Relaxed structures from a DFT study of interstitial Ni at the C core of the Frank partial of vacancy type in SiC (P63mc)

They can include metastable forms and reference structures, such as a clean host or a free molecule. Learned potentials proposed many of the starting structures, and made any amorphous part.

The host after the guest has left (360 C and 360 Si atoms), relaxed in r2SCAN:
720
Lattice="15.9459 -19.0004 0.0069 16.0182 19.0004 0.1043 0 0 12.3107" pbc="T T T"
C 17.712 -11.623 0.032
C 15.942 -9.073 0.036
C 10.619 -8.71 0.014
Si 14.187 -8.375 0.03
Si 19.479 -8.424 0.049
C 14.214 -6.499 0.043
C 8.881 -6.045 0.016
Si 10.696 -5.625 0.03
C 10.77 -3.769 0.047
C 8.944 2.808 0.044
C 7.124 7.657 0.045
C 21.259 -8.983 0.051
C 19.492 -6.539 0.062
Si 15.997 -5.932 0.054
Si 21.246 -5.86 0.066
C 16.052 -4.063 0.071
C 21.265 -3.995 0.08
Si 12.593 -3.369 0.06
Si 17.812 -3.437 0.083
C 17.89 -1.564 0.108
C 12.74 -1.541 0.078
Si 11.034 -0.923 0.067
Si 16.15 -0.939 0.094
Si 21.369 -0.911 0.129
Si 9.171 0.923 0.059
C 11.002 0.871 0.07
C 16.12 0.927 0.112
Si 14.377 1.538 0.084
C 14.282 3.399 0.079
C 19.487 3.422 0.123
Si 10.707 3.716 0.058
Si 21.242 3.989 0.131
Si 16.023 4.052 0.096
C 10.673 5.582 0.059
C 21.269 5.849 0.106
C 16.003 5.926 0.09
Si 12.447 6.361 0.072
Si 17.765 6.571 0.1
C 12.465 8.243 0.071
C 17.768 8.464 0.094
Si 10.659 8.675 0.06
Si 21.321 8.949 0.099
Si 15.991 9.077 0.084
C 21.308 10.836 0.101
Si 19.541 1.552 0.178
C 21.276 0.917 0.274
C 25.258 0.462 1.355
C 16.76 -16.742 1.528
C 13.224 -14.04 1.53
Si 15.021 -13.485 1.545
C 9.729 -11.111 1.541
C 7.95 -8.409 1.546
C 6.187 -5.682 1.531
Si 8.011 -5.287 1.519
C 8.071 -3.424 1.481
C 2.643 -2.885 1.514
Si 4.483 -2.277 1.523
Si 24.236 -1.104 1.536
Si 0.76 0.333 1.504
Si 27.179 0.529 1.503
Si 2.635 2.902 1.537
C 18.6 -14.176 1.557
Si 20.381 -13.469 1.56
C 15.04 -11.569 1.561
C 20.391 -11.554 1.575
Si 18.6 -10.976 1.573
Si 13.285 -10.83 1.554
C 18.601 -9.082 1.584
C 13.276 -8.941 1.565
C 23.93 -8.744 1.593
Si 16.834 -8.452 1.579
Si 22.124 -8.296 1.593
Si 11.526 -8.169 1.559
C 16.857 -6.565 1.592
C 22.127 -6.43 1.603
C 11.546 -6.292 1.574
Si 18.621 -5.932 1.601
Si 13.361 -5.849 1.584
Si 23.875 -5.708 1.596
C 18.662 -4.061 1.618
C 13.43 -4.001 1.603
C 23.853 -3.888 1.593
Si 15.208 -3.425 1.613
Si 20.41 -3.401 1.625
Si 9.879 -3.079 1.575
Si 25.506 -2.976 1.594
C 29.113 -2.935 1.588
C 15.306 -1.56 1.631
C 10.051 -1.245 1.621
Si 13.58 -0.931 1.618
C 4.422 -0.321 1.557
C 30.875 -0.304 1.59
C 8.819 -0.223 1.643
C 13.561 0.913 1.62
Si 11.812 1.48 1.599
C 6.291 2.393 1.577
C 27.355 2.518 1.588
Si 29.175 3.026 1.612
Si 8.016 3.306 1.581
C 11.661 3.299 1.596
C 16.89 3.437 1.638
Si 23.869 3.797 1.582
Si 13.397 3.977 1.614
C 8.018 5.216 1.583
C 23.926 5.641 1.603
C 13.362 5.83 1.614
C 18.635 5.931 1.641
Si 25.747 5.995 1.623
Si 9.767 6.089 1.595
Si 15.119 6.531 1.626
Si 20.41 6.508 1.643
C 9.796 7.975 1.597
Si 7.982 8.379 1.585
C 15.122 8.419 1.623
C 20.416 8.39 1.639
Si 23.992 8.708 1.639
Si 13.328 8.936 1.611
Si 18.657 9.081 1.633
C 13.323 10.837 1.604
C 18.649 10.982 1.629
Si 11.515 11.295 1.595
Si 22.209 11.408 1.637
Si 16.866 11.638 1.617
C 11.503 13.211 1.591
C 16.854 13.562 1.61
Si 13.224 14.086 1.593
Si 18.655 14.187 1.621
Si 14.972 16.756 1.596
C 20.504 -1.541 1.659
Si 18.746 -0.936 1.652
C 18.698 0.928 1.7
Si 16.96 1.56 1.655
C 22.084 3.359 1.676
Si 18.636 4.056 1.656
C 7.48 -0.793 1.918
Si 22.165 1.515 1.854
Si 6.114 0.471 2.008
Si 24.474 1.273 2.838
Si 7.253 -2.519 2.914
C 14.026 -16.69 3.045
Si 15.854 -16.089 3.067
C 15.901 -14.164 3.083
Si 17.697 -13.537 3.096
Si 12.374 -13.301 3.07
C 17.713 -11.621 3.11
C 12.381 -11.39 3.09
Si 15.939 -10.964 3.103
Si 21.259 -10.863 3.121
Si 10.635 -10.58 3.082
C 15.942 -9.072 3.114
C 21.257 -8.98 3.129
C 10.607 -8.692 3.093
Si 14.186 -8.373 3.108
Si 19.477 -8.422 3.127
Si 24.804 -8.038 3.134
Si 8.855 -7.861 3.085
C 14.215 -6.498 3.122
C 19.491 -6.538 3.139
C 24.808 -6.168 3.135
C 8.851 -5.962 3.092
Si 15.997 -5.932 3.132
Si 21.246 -5.859 3.144
Si 10.683 -5.593 3.111
Si 26.529 -5.27 3.136
Si 5.343 -4.925 3.065
C 16.054 -4.063 3.149
C 10.744 -3.732 3.134
Si 12.581 -3.355 3.141
Si 23.001 -3.314 3.13
C 26.5 -3.341 3.132
C 5.391 -2.958 3.056
Si 28.161 -2.335 3.12
C 23.164 -1.417 3.104
C 1.664 -0.311 3.056
C 28.052 -0.272 3.068
Si 3.473 0.33 3.082
Si 29.945 0.356 3.12
C 3.548 2.278 3.083
C 8.959 2.848 3.126
Si 5.337 3.052 3.095
C 24.689 3.09 3.102
Si 26.535 3.321 3.133
Si 10.723 3.733 3.136
C 5.343 4.963 3.099
C 10.678 5.593 3.137
Si 7.104 5.771 3.115
C 7.123 7.67 3.122
C 12.467 8.247 3.149
Si 10.66 8.679 3.137
C 10.667 10.56 3.133
Si 14.18 11.551 3.143
C 14.156 13.493 3.135
Si 15.939 14.192 3.145
C 15.909 16.121 3.141
C 21.265 -3.995 3.158
Si 17.814 -3.437 3.16
C 17.896 -1.565 3.184
C 12.744 -1.53 3.161
Si 11.044 -0.895 3.155
Si 16.159 -0.939 3.171
Si 21.368 -0.911 3.206
C 11.057 0.898 3.151
C 16.135 0.927 3.185
Si 9.242 0.999 3.171
Si 14.399 1.543 3.157
C 14.289 3.403 3.154
C 19.486 3.422 3.2
Si 21.242 3.99 3.209
Si 16.027 4.054 3.173
C 26.594 5.241 3.159
C 21.269 5.849 3.183
C 16.006 5.928 3.168
Si 23.068 6.325 3.154
Si 12.452 6.367 3.15
Si 17.767 6.572 3.177
C 23.073 8.196 3.174
C 17.768 8.466 3.171
Si 21.322 8.957 3.177
Si 15.992 9.079 3.161
C 21.312 10.85 3.178
C 15.98 10.984 3.155
Si 19.55 11.598 3.168
C 19.551 13.526 3.163
Si 17.735 16.761 3.157
Si 19.538 1.552 3.255
C 21.273 0.917 3.351
C 25.258 0.462 4.432
Si 6.099 0.58 4.39
C 16.755 -16.74 4.609
C 18.597 -14.171 4.638
C 13.224 -14.038 4.607
Si 15.021 -13.483 4.622
C 15.039 -11.567 4.639
C 9.727 -11.106 4.618
Si 13.284 -10.827 4.631
C 13.273 -8.938 4.642
C 7.95 -8.391 4.619
Si 11.523 -8.161 4.634
C 11.54 -6.284 4.646
C 6.184 -5.655 4.613
Si 7.989 -5.195 4.624
C 8.016 -3.254 4.638
C 2.656 -2.878 4.596
Si 4.501 -2.26 4.612
Si 24.235 -1.104 4.614
C 4.402 -0.303 4.631
Si 0.749 0.334 4.591
Si 27.179 0.529 4.58
C 6.253 2.498 4.645
Si 2.628 2.908 4.623
Si 20.376 -13.457 4.654
C 20.39 -11.546 4.66
Si 18.598 -10.973 4.653
C 18.6 -9.08 4.662
C 23.929 -8.741 4.672
Si 16.834 -8.45 4.657
Si 22.123 -8.295 4.671
C 16.857 -6.564 4.67
C 22.127 -6.429 4.681
Si 18.621 -5.931 4.679
Si 13.358 -5.845 4.659
Si 23.874 -5.707 4.674
C 18.663 -4.06 4.696
C 13.428 -3.998 4.677
C 23.853 -3.888 4.671
Si 15.209 -3.425 4.688
Si 20.41 -3.401 4.703
Si 9.851 -3.009 4.669
Si 25.506 -2.976 4.672
C 29.113 -2.935 4.666
C 15.319 -1.561 4.706
C 20.505 -1.541 4.737
C 10.04 -1.173 4.706
Si 13.6 -0.927 4.693
Si 18.747 -0.936 4.731
C 30.869 -0.304 4.67
C 8.875 -0.017 4.733
C 13.601 0.917 4.693
Si 11.87 1.5 4.676
Si 16.96 1.56 4.737
C 27.355 2.518 4.665
Si 29.175 3.027 4.689
Si 8.013 3.341 4.658
C 11.677 3.314 4.675
C 16.89 3.437 4.717
Si 23.87 3.797 4.659
Si 13.409 3.985 4.692
Si 18.635 4.056 4.734
C 8.015 5.239 4.66
C 23.927 5.642 4.68
C 13.368 5.836 4.692
C 18.636 5.932 4.719
Si 25.747 5.998 4.7
Si 9.77 6.099 4.674
Si 15.123 6.535 4.703
Si 20.41 6.509 4.72
C 9.796 7.981 4.675
Si 7.981 8.383 4.665
C 15.124 8.422 4.7
C 20.416 8.392 4.714
Si 23.993 8.719 4.713
Si 13.33 8.938 4.688
Si 18.657 9.083 4.71
C 13.323 10.839 4.682
C 18.65 10.985 4.705
Si 11.515 11.296 4.673
Si 22.214 11.426 4.715
Si 16.867 11.64 4.695
C 11.503 13.212 4.669
C 16.857 13.565 4.688
Si 13.224 14.086 4.67
Si 18.659 14.192 4.7
Si 14.973 16.757 4.674
C 18.697 0.928 4.78
C 22.084 3.359 4.753
Si 22.164 1.515 4.931
C 7.509 -0.218 5.317
Si 24.474 1.273 5.916
C 14.023 -16.69 6.124
Si 15.851 -16.088 6.146
Si 12.374 -13.301 6.148
C 1.675 -0.308 6.132
C 28.049 -0.273 6.146
C 15.9 -14.164 6.162
Si 17.695 -13.535 6.177
C 17.712 -11.619 6.189
C 12.381 -11.389 6.167
Si 15.938 -10.963 6.181
Si 21.259 -10.86 6.204
Si 10.634 -10.578 6.158
C 15.941 -9.071 6.191
C 21.257 -8.978 6.208
C 10.605 -8.689 6.167
Si 14.186 -8.373 6.184
Si 19.477 -8.422 6.205
Si 24.803 -8.038 6.213
Si 8.854 -7.853 6.158
C 14.215 -6.498 6.195
C 19.491 -6.537 6.217
C 24.807 -6.168 6.213
C 8.847 -5.947 6.168
Si 15.997 -5.931 6.209
Si 21.246 -5.859 6.222
Si 10.682 -5.587 6.18
Si 26.529 -5.27 6.213
Si 5.336 -4.929 6.154
C 16.054 -4.063 6.226
C 21.265 -3.995 6.236
C 10.742 -3.727 6.198
Si 12.584 -3.353 6.214
Si 17.814 -3.437 6.238
Si 23.001 -3.314 6.208
C 26.499 -3.341 6.21
C 5.377 -2.964 6.173
Si 28.16 -2.336 6.197
C 12.765 -1.531 6.228
C 23.164 -1.417 6.182
Si 11.075 -0.882 6.223
Si 3.503 0.337 6.158
Si 29.939 0.356 6.198
C 11.153 0.914 6.227
Si 9.376 1.09 6.206
C 3.545 2.277 6.163
C 8.984 2.887 6.197
Si 5.338 3.021 6.182
C 24.688 3.09 6.179
Si 26.534 3.32 6.21
C 14.288 3.403 6.239
Si 10.74 3.75 6.216
C 5.342 4.952 6.191
C 26.594 5.241 6.235
C 10.686 5.604 6.215
Si 7.1 5.77 6.2
C 16.006 5.928 6.246
Si 23.068 6.325 6.228
Si 12.456 6.372 6.229
C 7.122 7.671 6.203
C 12.468 8.25 6.227
C 23.073 8.197 6.245
C 17.768 8.466 6.248
Si 10.66 8.679 6.216
Si 15.992 9.079 6.239
C 10.667 10.561 6.212
C 15.98 10.984 6.232
Si 14.18 11.551 6.221
Si 19.549 11.597 6.245
C 14.156 13.494 6.212
C 19.547 13.523 6.244
Si 15.939 14.192 6.223
C 15.91 16.121 6.218
Si 17.736 16.765 6.236
Si 7.223 -2.527 6.309
C 17.896 -1.565 6.265
Si 16.159 -0.939 6.252
Si 21.368 -0.911 6.284
C 16.133 0.927 6.273
Si 14.397 1.543 6.25
Si 19.537 1.552 6.334
C 19.486 3.422 6.278
Si 21.242 3.99 6.286
Si 16.027 4.054 6.254
C 21.27 5.849 6.26
Si 17.767 6.572 6.255
Si 21.322 8.958 6.25
C 21.312 10.852 6.251
C 21.273 0.917 6.429
C 7.467 -0.58 6.827
C 25.258 0.462 7.51
C 8.834 -0.141 7.568
C 16.754 -16.741 7.687
C 18.596 -14.173 7.718
C 13.224 -14.04 7.685
Si 15.02 -13.484 7.701
Si 20.377 -13.463 7.733
C 15.039 -11.568 7.716
C 20.39 -11.55 7.742
C 9.728 -11.11 7.693
Si 18.599 -10.975 7.733
Si 13.285 -10.829 7.708
C 18.601 -9.081 7.74
C 13.275 -8.94 7.718
Si 16.834 -8.451 7.734
C 7.949 -8.404 7.689
Si 11.525 -8.166 7.707
C 16.857 -6.565 7.747
C 11.545 -6.289 7.714
Si 13.361 -5.848 7.733
C 6.184 -5.676 7.694
Si 8.001 -5.258 7.737
C 23.853 -3.888 7.749
Si 9.87 -3.05 7.745
Si 25.506 -2.977 7.749
C 2.639 -2.888 7.682
C 29.111 -2.936 7.742
Si 4.472 -2.278 7.704
C 10.038 -1.218 7.721
Si 24.235 -1.104 7.692
C 4.395 -0.322 7.688
C 30.866 -0.304 7.746
Si 0.746 0.333 7.662
Si 27.179 0.528 7.659
C 6.28 2.403 7.692
C 27.355 2.518 7.743
Si 2.627 2.906 7.697
Si 8.014 3.317 7.734
Si 23.869 3.797 7.736
C 8.015 5.224 7.738
Si 7.981 8.38 7.745
C 11.502 13.211 7.746
Si 13.223 14.086 7.748
C 23.929 -8.742 7.751
Si 22.124 -8.295 7.75
C 22.127 -6.429 7.759
Si 18.621 -5.932 7.757
Si 23.874 -5.707 7.752
C 18.663 -4.061 7.774
C 13.431 -4 7.75
C 8.045 -3.359 7.806
Si 15.21 -3.425 7.765
Si 20.41 -3.401 7.781
C 15.314 -1.561 7.787
C 20.505 -1.541 7.816
Si 13.592 -0.929 7.777
Si 18.747 -0.936 7.811
C 13.588 0.915 7.797
Si 11.851 1.492 7.787
Si 16.96 1.56 7.82
Si 29.174 3.026 7.767
C 11.673 3.308 7.765
C 16.89 3.437 7.797
C 22.084 3.359 7.83
Si 13.405 3.982 7.777
Si 18.635 4.055 7.813
C 23.926 5.641 7.756
C 13.366 5.834 7.771
C 18.635 5.932 7.797
Si 25.747 5.996 7.776
Si 9.768 6.093 7.753
Si 15.121 6.533 7.782
Si 20.41 6.508 7.796
C 9.795 7.978 7.753
C 15.123 8.42 7.777
C 20.416 8.39 7.789
Si 23.992 8.711 7.785
Si 13.329 8.937 7.767
Si 18.656 9.081 7.787
C 13.323 10.838 7.76
C 18.648 10.981 7.782
Si 11.515 11.295 7.751
Si 22.211 11.411 7.794
Si 16.865 11.637 7.772
C 16.852 13.56 7.766
Si 18.652 14.184 7.781
Si 14.97 16.755 7.75
Si 6.158 0.424 7.905
C 18.698 0.928 7.861
Si 22.164 1.515 8.009
Si 24.474 1.273 8.993
C 14.024 -16.691 9.202
Si 15.852 -16.09 9.225
C 15.9 -14.165 9.24
Si 12.374 -13.304 9.225
C 12.384 -11.394 9.244
Si 10.639 -10.588 9.235
C 10.615 -8.706 9.244
Si 8.865 -7.898 9.232
C 8.873 -6.025 9.24
Si 5.336 -4.953 9.234
C 1.657 -0.316 9.205
C 28.051 -0.273 9.224
Si 3.467 0.32 9.219
Si 9.143 0.909 9.227
C 3.547 2.264 9.235
Si 5.353 2.994 9.245
Si 17.696 -13.539 9.255
C 17.712 -11.622 9.267
Si 15.939 -10.965 9.259
Si 21.261 -10.866 9.282
C 15.942 -9.073 9.269
C 21.258 -8.982 9.287
Si 14.187 -8.375 9.261
Si 19.478 -8.424 9.283
Si 24.804 -8.039 9.291
C 14.215 -6.5 9.272
C 19.491 -6.539 9.295
C 24.808 -6.169 9.291
Si 15.997 -5.932 9.286
Si 21.246 -5.859 9.3
Si 10.692 -5.616 9.256
Si 26.529 -5.27 9.291
C 16.054 -4.064 9.303
C 21.265 -3.995 9.314
C 10.76 -3.757 9.272
Si 12.588 -3.364 9.29
Si 17.813 -3.437 9.316
Si 23.001 -3.314 9.286
C 26.499 -3.341 9.287
C 5.38 -2.99 9.256
Si 28.16 -2.336 9.275
C 17.894 -1.565 9.343
C 12.732 -1.536 9.301
C 23.164 -1.418 9.26
Si 11.023 -0.916 9.289
Si 16.156 -0.939 9.332
Si 29.943 0.355 9.277
C 10.991 0.876 9.286
Si 14.393 1.541 9.335
C 8.948 2.808 9.264
C 24.688 3.09 9.256
Si 26.534 3.32 9.288
C 14.287 3.401 9.319
Si 10.708 3.716 9.292
Si 16.026 4.053 9.333
C 5.351 4.926 9.262
C 26.594 5.24 9.313
C 10.673 5.584 9.292
Si 7.106 5.756 9.277
C 21.269 5.849 9.338
C 16.005 5.927 9.325
Si 23.069 6.322 9.306
Si 12.448 6.362 9.306
Si 17.766 6.571 9.333
C 7.123 7.661 9.281
C 12.466 8.244 9.304
C 23.074 8.193 9.322
C 17.768 8.465 9.326
Si 10.659 8.676 9.294
Si 21.321 8.95 9.327
Si 15.992 9.077 9.317
C 10.667 10.559 9.29
C 21.308 10.838 9.327
C 15.979 10.981 9.31
Si 14.179 11.549 9.299
Si 19.546 11.589 9.323
C 14.153 13.491 9.29
C 19.543 13.513 9.322
Si 15.934 14.188 9.301
C 15.9 16.117 9.296
Si 17.719 16.756 9.314
Si 21.368 -0.911 9.362
C 16.131 0.927 9.355
Si 19.539 1.552 9.413
C 19.486 3.422 9.357
Si 21.242 3.989 9.364
Si 7.256 -2.624 9.46
C 21.274 0.917 9.507
Si 6.158 0.357 10.37
C 25.258 0.461 10.588
C 4.407 -0.339 10.74
Si 0.757 0.331 10.747
Si 27.179 0.528 10.736
C 16.76 -16.743 10.765
C 18.6 -14.18 10.794
C 13.224 -14.041 10.763
Si 15.02 -13.485 10.778
Si 20.385 -13.483 10.81
C 15.04 -11.57 10.794
C 20.393 -11.562 10.816
C 9.73 -11.114 10.772
Si 18.601 -10.98 10.809
Si 13.286 -10.832 10.786
C 18.602 -9.084 10.818
C 13.278 -8.944 10.796
C 23.93 -8.745 10.828
Si 16.835 -8.453 10.812
C 7.951 -8.419 10.771
Si 22.125 -8.296 10.827
Si 11.528 -8.175 10.787
C 16.857 -6.566 10.825
C 22.128 -6.43 10.836
C 11.551 -6.299 10.796
Si 13.363 -5.851 10.812
Si 18.621 -5.932 10.835
C 6.184 -5.707 10.769
Si 23.875 -5.708 10.83
Si 8.024 -5.366 10.793
C 13.434 -4.003 10.829
C 23.853 -3.888 10.826
C 8.095 -3.549 10.828
Si 15.209 -3.426 10.842
Si 9.884 -3.11 10.821
Si 25.506 -2.977 10.827
C 2.627 -2.895 10.751
C 29.111 -2.936 10.821
Si 4.455 -2.292 10.769
C 10.042 -1.27 10.833
Si 24.236 -1.104 10.769
C 7.445 -0.963 10.813
Si 13.573 -0.934 10.848
C 8.796 -0.254 10.813
C 30.873 -0.305 10.827
Si 11.781 1.469 10.836
C 6.293 2.339 10.776
C 27.355 2.517 10.821
Si 2.636 2.898 10.775
Si 29.174 3.025 10.845
Si 8.012 3.279 10.802
C 11.654 3.291 10.834
Si 23.869 3.797 10.814
C 8.019 5.201 10.813
C 23.926 5.641 10.835
C 13.359 5.827 10.848
Si 9.765 6.084 10.828
C 9.795 7.971 10.83
Si 7.982 8.376 10.821
Si 13.328 8.934 10.844
C 13.323 10.836 10.838
Si 11.515 11.294 10.829
C 11.502 13.21 10.824
C 16.849 13.557 10.844
Si 13.223 14.085 10.826
Si 14.969 16.755 10.83
C 18.662 -4.061 10.852
Si 20.41 -3.401 10.859
C 15.301 -1.56 10.861
C 20.504 -1.542 10.894
Si 18.746 -0.936 10.888
C 13.542 0.911 10.856
C 18.699 0.928 10.939
Si 16.961 1.56 10.896
C 16.891 3.436 10.875
C 22.084 3.359 10.908
Si 13.392 3.973 10.85
Si 18.636 4.055 10.89
C 18.635 5.931 10.875
Si 25.748 5.993 10.855
Si 15.117 6.529 10.859
Si 20.41 6.507 10.875
C 15.121 8.417 10.855
C 20.417 8.388 10.869
Si 23.991 8.702 10.866
Si 18.656 9.079 10.865
C 18.648 10.979 10.861
Si 22.204 11.392 10.872
Si 16.864 11.634 10.85
Si 18.649 14.179 10.857
Si 22.166 1.515 11.086
Si 24.474 1.273 12.071
Si 7.252 -2.548 12.204
C 14.025 -16.691 12.279
Si 15.853 -16.09 12.3
C 15.9 -14.166 12.317
Si 17.696 -13.54 12.33
Si 12.375 -13.305 12.303
C 12.384 -11.396 12.322
Si 15.939 -10.965 12.336
Si 10.641 -10.591 12.315
Si 8.868 -7.909 12.319
Si 5.34 -4.945 12.301
C 5.378 -2.985 12.296
C 23.165 -1.418 12.337
C 1.699 -0.312 12.286
C 28.05 -0.273 12.302
Si 3.545 0.33 12.301
C 3.561 2.261 12.313
Si 5.37 2.943 12.323
C 24.688 3.09 12.335
C 5.36 4.903 12.335
Si 7.106 5.747 12.349
Si 21.262 -10.867 12.354
Si 24.804 -8.039 12.367
C 24.808 -6.169 12.368
Si 26.529 -5.27 12.369
Si 23.001 -3.314 12.363
C 26.499 -3.341 12.366
Si 28.16 -2.336 12.353
Si 29.943 0.355 12.354
Si 26.534 3.32 12.366
C 26.594 5.24 12.392
Si 23.069 6.322 12.386
C 23.074 8.193 12.405
C 10.667 10.558 12.367
C 15.979 10.981 12.389
Si 14.179 11.55 12.377
Si 19.547 11.591 12.401
C 14.154 13.492 12.368
C 19.546 13.514 12.397
Si 15.937 14.19 12.379
C 15.905 16.12 12.374
Si 17.728 16.76 12.391
